Simulation summary

| Crystal | Space group | System | Functional | Result |
|---|---|---|---|---|
| C | - | sheet, +2% uniaxial strain in its plane, at right angles to a shortest lattice vector | AIREBO (force field) | energy relative to the unstrained cell 9.871 meV/atom; uniaxial stress, positive in tension 6.428 N/m |
| GeSi2N4 | Pm | -3% biaxial strain in the (100) plane, other dimensions held | RPBE | mean electron effective mass 0.45 electron masses |